Computed values

bare AlN(10-10) surface, surface N atom (bonded to 3 Al, and to Si of the adsorbate; 0.2 Å above the adsorbate-free surface's top heavy atom) beside the adsorbed product of the step Si2Cl6 → SiCl3* + SiCl3* (SiCl3 = trichlorosilyl), surface coverage 1.08 nm⁻² / r²SCAN on r²SCAN+rVV10 geometries (remark: the product may have lower forms) / Bader charge of N (ground state): -2.35 e / Bader charge of N (with the core hole, counting its charge): -1.76 e
clean Ge(111) 2×2 surface with Ge adatoms, reaction Si(SiH3)4(g) → Si(SiH3)3* + SiH3* (dissociative adsorption; Si(SiH3)3 goes to the Ge adatom and SiH3 to the Ge rest atom) at an adatom and the nearest rest atom (bare Ge and bare Ge), 1.66 nm² slab cell / RPBE//r²SCAN+rVV10 (remark: not checked against measurements) / adsorption energy before reaction (negative if bound): 0.38 eV / reaction energy (from the separated reactants to the product): -0.46 eV
hydroxylated bixbyite Y2O3(111) with 3.1 bridging OH nm⁻², reaction OH* + MeOH → OMe* + H2O (surface group's replacement), periodic cell with a 1.94 nm² cross section / r²SCAN+rVV10 (remark: not checked against measurements; the product isn't quite the equation's) / reaction energy (from the separated reactants to the separated products): -0.02 eV / reaction energy (from the separated reactants to the adsorbed products, before desorption): -1.10 eV / desorption energy of the gaseous product: 1.08 eV
Pd2Al3 [P-3m1], D513 structure, in shear on (10-11) along [-12-10], other stresses relaxed / r2SCAN meta-GGA (remark: the indices depend on the axes' setting, which may be turned 180° about c from the usual one) / volume change (at 21% shear strain): 1.8 %
gaseous GaCl(NEt2), name: chloro(diethylamido)gallium / G0W0@ωB97X-D3(BJ)//ωB97X-D3(BJ) (remark: not checked against measurements) / binding energy of occupied level 19 (counted from the highest, with levels of like energy grouped): 24.2 eV / binding energy of occupied level 20 (counted from the highest, with levels of like energy grouped): 24.4 eV / binding energy of occupied level 21 (counted from the highest, with levels of like energy grouped): 24.5 eV / binding energy of occupied level 22 (counted from the highest, with levels of like energy grouped): 24.5 eV / binding energy of occupied level 23 (counted from the highest, with levels of like energy grouped): 26.4 eV / binding energy of occupied level 24 (counted from the highest, with levels of like energy grouped): 26.4 eV
formation of SiH3(OH) and TiF(OH)(OSiH3)2 from HF and Ti(OH)(OSiH3)3 in aqueous solution, undissociated species, c = 1 mol/L, pure H2O as implicit solvent only / PBE0-D3(BJ)/SMD//B3LYP-D4 (remark: checked against only a few measurements; the continuum hydrates HF too weakly) / Gibbs energy of reaction at 25 °C: -27.1 kJ/mol
Si40O70 model of amorphous SiOₓ with x = 1.75, reaction Si-O + HBr → Si-Br + H-O of one molecule with one Si-O bond, at one Si–O bond (1.65 Å) chosen for its low-lying transition state, where the attacked Si has 3 O and 1 Si neighbors and the leaving O has 2 Si neighbors and a bond angle of 135° / rev-vdW-DF2 on r²SCAN+rVV10 geometries (remark: the same calculation in r2SCAN+rVV10 missed its lab check on reaction energies; the glass is a bond-switching model) / reaction energy (from the free gas and the empty glass, negative if favourable): -0.16 eV
a-InGaZnO (In:Ga:Zn = 2:1:1), In atom (bonded to 5 O; 3.04 Å from the defect) at interstitial H (charge +1; as a hydroxyl; nearest metals Zn at 2.6 Å, In at 2.7 Å, In at 3.0 Å, In at 3.0 Å and In at 3.0 Å) / r2SCAN meta-GGA (remark: such values missed their lab check, which had only other elements; a learned potential made the glass; includes a lasting rearrangement of the glass) / quadrupole coupling C_Q of ¹¹⁵In: 184 MHz / field-gradient asymmetry η: 0.35
gaseous RuH(GeH3)(CO)3 / ωB97X-D3(BJ) / dipole moment: 2.01 D
product-side complex of the vapor-phase ligand exchange HfI4 + Al(N(CH3)2)3 → Hf(N(CH3)2)I3 + Al(N(CH3)2)2I, singlet state / ωB97M-V//ωB97X-D3(BJ) (remark: not checked against measurements) / enthalpy at 298 K relative to the separated reactants: -193.9 kJ/mol
amorphous In-Ga-O with In:Ga = 1:5, O atom (bonded to 1 In and 2 Ga; 2.80 Å from the defect) at an O vacancy holding one H (charge +1; as H on metal; the missing O was bonded to 1 In and 2 Ga; nearest metals Ga at 1.7 Å, In at 2.2 Å, Ga at 2.8 Å, Ga at 3.0 Å and Ga at 3.3 Å) / r2SCAN meta-GGA (remark: not checked against measurements; a learned potential made the glass; includes a lasting rearrangement of the glass; without the cell's charged background, about 0.2 eV higher per unit of positive charge; with the core hole its sign may differ) / initial-state O 1s binding-energy shift (relative to its element's mean in the defect-free film): -0.34 eV / initial-state O 1s binding-energy shift (relative to the same atom without the defect): 0.22 eV
PH3 adsorbate on the clean (10-10) surface of ruthenium, adsorbed without dissociation, 1.09/nm² / vdW-DF2 (remark: the same calculation in r2SCAN+rVV10 missed its lab check; at best metastable, as a reacted form is lower in r2SCAN+rVV10) / adsorption energy (negative if bound): -1.24 eV
ferroelectric Pca2_1 Hf0.5Zr0.5O2(001) film sandwiched between Ta-terminated TaN(111) electrodes under short-circuit conditions, 8 cation planes thick, ordered alloy, rock-salt TaN strained to fit the film, abrupt single-domain model, polarization counted from cubic fluorite, with 1 O removed for each outermost cation at its top interface, polarized away from the top interface / PBEsol with a finer k-mesh on r²SCAN+rVV10 geometries (remark: not checked against measurements; an electrode reconstructed in the reference capacitor; includes any change in the interface's reconstruction) / energy change from the stoichiometric interface (relative to O2 at 0 K, uncorrected): 4.75 eV per O removed
α-Al2O3 [R-3c], Hf on Al's site next to a vacancy of Al, charge -2, atom: Hf with 6 O at 1.89 to 2.24 Å, part of the defect / r²SCAN ΔSCF (remark: such values missed their lab check, which had only other elements; the frozen core may make Hf's shifts 10 to 20% too large) / core-level Hf 4f binding-energy shift (relative to Hf on Al's site at charge +1): -1.17 eV / initial-state part of the Hf 4f shift (relative to Hf on Al's site at charge +1): -1.15 eV / final-state (screening) part of the Hf 4f shift (relative to Hf on Al's site at charge +1): -0.02 eV
aqueous cleavage of the Si-Si bond of SiH(OSiH3)(SiH3)-SiH3 (a cluster model of silicon's native oxide) by OH⁻ with N(CH3)4⁺, 3 additional explicit water molecules, 1 M preassociated etchant, associative pathway / r²SCAN-D4/SMD//B3LYP-D4 (remark: this method missed its lab check; the change with temperature is unreliable; rough, as its top isn't a saddle) / log10 of the Eyring rate per bond in s⁻¹ (80 °C, 1 mol/L of preassociated etchant): 7.8
surface-hydroxylated m-HfO2(-111) (2.3 OH_t and 2.3 OH_br per nm²), surface Hf atom (bonded to 6 O and H; 1.7 Å below the adsorbate-free surface's top heavy atom; one of 2 alike) beside intact adsorbed SiH2(NMe2)2, surface coverage 0.76 nm⁻² / PBEsol ΔSCF on r²SCAN+rVV10 geometries (remark: its lab check passed, but had no case like this; its calibration, in a metal, may not carry over; a bond of the surface opens; less sure for a transition metal in a compound) / core-level Hf 4f7/2 binding energy (from the vacuum level of the adsorbate-free surface, calibrated to one measured line): 20.95 eV
BH2 adsorbed on Ir(211) precovered with 1.6 acac per nm², 1.82 nm² cell, acac: acetylacetonate / rev-vdW-DF2 (remark: the layer rearranges into a lower form than its reference; an adsorbed state may be short-lived; the search may have missed a lower arrangement of the layer) / shortest bond from adsorbate B to surface Ir: 2.05 Å / shortest bond from adsorbate H to surface Ir: 1.79 Å / longest B-H bond length within the adsorbate: 1.37 Å
GaN, F_N–Mn_Ga complex, most stable geometry for each charge state / DD-r²SCAN (remark: not checked against measurements) / lowest principal value of the elastic dipole (positive if it expands the crystal) (charge +2, Fermi level at the valence band top): 0.1 eV / middle principal value of the elastic dipole (positive if it expands the crystal) (charge +2, Fermi level at the valence band top): 12.6 eV / highest principal value of the elastic dipole (positive if it expands the crystal) (charge +2, Fermi level at the valence band top): 15.4 eV
TiSi2 [Cmcm], dissolved Ir, chemical-potential range limited by precipitation of the pure elements or by vacancies forming spontaneously, without other compounds as competing phases / r2SCAN meta-GGA (remark: this method missed its lab check) / equilibrium activation energy of diffusion by Ti vacancies, from its most stable site (Ti-rich): 10.12 eV / equilibrium activation energy of diffusion by Si vacancies, from its most stable site (Ti-rich): 1.45 eV / equilibrium activation energy of diffusion by Ti vacancies, from its most stable site (Si-rich): 6.59 eV / equilibrium activation energy of diffusion by Si vacancies, from its most stable site (Si-rich): 2.15 eV
amorphous CaMgSi2O6, reaction Ca-O + NH3 → Ca-NH2 + H-O of one molecule with one Ca-O bond, at one 2.44 Å bond picked as typical, with the attacked Ca bonded to 5 O, and the leaving O to 1 Si, 1 Mg and 2 Ca at angles of 90°, 95° and 123° to the bond / r²SCAN on r²SCAN+rVV10 geometries (remark: barely checked against measurements; a learned potential made the glass; other bonds change too; probably about 0.2 eV too low, to judge by coupled cluster on molecules; the search is unsure in glasses with a metal; a higher saddle may lie on the way) / transition-state energy (relative to the free gas and the empty glass): 2.44 eV / activation barrier (from the molecule's lowest state beside the bond): 1.87 eV
isolated Co adatom on Mo(110) with 25% Mn in the top layer / DFT (PBEsol) (remark: the added element's arrangement is assumed) / energy change on exchange with a surface atom: 0.560 eV
a-InGaZnO (In:Ga:Zn = 1:4:1), O atom (bonded to 3 Ga; 2.73 Å from the defect) at interstitial H (charge -1; as a hydroxyl; nearest metals Ga at 2.4 Å, Ga at 2.4 Å, Ga at 2.5 Å, In at 2.6 Å and Ga at 2.8 Å) / r2SCAN meta-GGA (remark: such values missed their lab check; a learned potential made the glass; metals trap two of the electrons, and in HSE06 such forms are almost never as stable as charge +1; includes a lasting rearrangement of the glass) / quadrupole coupling C_Q of ¹⁷O: 4.85 MHz / field-gradient asymmetry η: 0.26
Si0.5Ge0.5(100) with OH on the Si atom and H on the Ge atom of every dimer, alternating sides along the row, band of the antisymmetric Hf-N stretch of N bonded to two C and Hf (mixed with the rock of CH3 bonded to N; symmetric N-C stretch of CH3 bonded to N; 2 modes per cell) at the reacting site after the step O-H* + Hf(NMe2)4 → O-Hf(NMe2)3* + HNMe2, lateral cell size 1.2 nm² / rev-vdW-DF2 (remark: not checked against measurements; one random arrangement of the alloy; the product may have lower forms) / infrared intensity (per cell, field normal to the surface): 0.9 km/mol
the gas-phase protolysis Mo(CH2CHCH2)4 + CH3OH → Mo(CH2CHCH2)3(CH3O) + CH3CHCH2 / transition-state theory with Eckart tunneling on PW6B95-D3(BJ)//ωB97X-D3(BJ) (remark: the same calculation in ωB97M-V missed its lab check on rates) / log10 of the rate constant in cm³ molecule⁻¹ s⁻¹ (100 °C, high-pressure limit): -23.9 / log10 of the rate constant in cm³ molecule⁻¹ s⁻¹ (200 °C, high-pressure limit): -21.9 / log10 of the rate constant in cm³ molecule⁻¹ s⁻¹ (300 °C, high-pressure limit): -20.6 / log10 of the rate constant in cm³ molecule⁻¹ s⁻¹ (400 °C, high-pressure limit): -19.6
bare InP(110) surface, intact adsorbed SiMe3(NHSiMe3), surface coverage 0.68 nm⁻² / r²SCAN on r²SCAN+rVV10 geometries / shift of the vacuum level by the adsorbate (relative to the adsorbate-free surface): -0.87 eV
extra W atom in organosilicate glass (SiCOH) with one methyl group to each Si, ground-state site in each structural model, averaged over models / PBEsol on r²SCAN geometries (remark: not checked against measurements; the glass is a bond-switching model) / transition level above valence band (+2/+1): 0.73 eV / transition level above valence band (+1/0): 1.92 eV
amorphous In-Ga-O with In:Ga = 1:1, In atom (neighbours O at 2.04, 2.13, 2.13, 2.16 and 2.24 Å; H at 2.14 Å; nearest metal In at 3.05 Å; 2.14 Å from the defect) at an O vacancy holding one H (charge 0; as H on metal; the missing O was bonded to 3 In and 1 Ga; nearest metals Ga at 1.7 Å, In at 2.2 Å, In at 2.7 Å, In at 2.8 Å and Ga at 3.5 Å) / HSE06 on r²SCAN geometries (remark: a learned potential made the glass; this form is never the stable one in HSE06) / net s spin on the atom (in its PAW sphere): 0.004 electrons / net p spin on the atom (in its PAW sphere): 0.005 electrons / net d spin on the atom (in its PAW sphere): 0.003 electrons
gaseous B(CH2SiMe3)Cl2, name: dichloro(trimethylsilylmethyl)borane / binary-encounter-Bethe (BEB) theory on G0W0 levels//ωB97X-D3(BJ) (remark: this method missed its lab check) / peak total electron-impact ionization cross section: 24.4 Å²
an O vacancy near the interface of amorphous Al2O3 on bixbyite In2O3(001), 0.0 Å into the amorphous Al2O3 from interface 2, at a site bonded to 2 Al + 2 In / r2SCAN meta-GGA (remark: one site in one model; a metastable level in HSE06; the defect moves or rebonds away from this site; a nearby site is lower; a lower state of another sort isn't counted; not converged with the cell's size; the same calculation in HSE06 missed its lab check) / transition level above valence band of bixbyite In2O3 (+1/0): 1.56 eV
a single Ge adatom on Ni(111) / transition-state theory on r²SCAN+rVV10 with RPBE's prefactor (remark: this method missed its lab check on barriers) / rate per path of hopping in the easiest direction (25 °C): 2.3e+10 s⁻¹ / rate per path of hopping in the easiest direction (100 °C): 5.6e+10 s⁻¹
amorphous Ta2O5 with 4.7 OH/nm², reaction O-H* + AlCl3 → O-AlCl2* + HCl (first ligand exchange), 1.27 nm² slab cell / ωB97M-V//r²SCAN+rVV10 (remark: not checked against measurements; one patch of a glass that a learned potential made) / reaction energy (from the separated reactants to the separated products): -1.77 eV / reaction energy (from the separated reactants to the separated products, at the best site found): -2.06 eV / reaction energy (from the separated reactants to the adsorbed products, before desorption): -2.20 eV / desorption energy of the gaseous product: 0.44 eV
Zn substituted on the Cu site at the (211) twin boundary in CuAl2 (θ phase), 1.36 solute atoms/nm² / PBEsol + Landauer transport (remark: the same calculation in r2SCAN missed its lab check on pure metals' clean boundaries; may include another fault beside the boundary; may not be converged) / specific resistance added to the clean boundary's: 0.012 fΩ m² / specific resistance: 0.879 fΩ m² / mean electron reflection probability: 46.4 % / Landauer conductance per area: 0.5285 ×10¹⁵ S/m²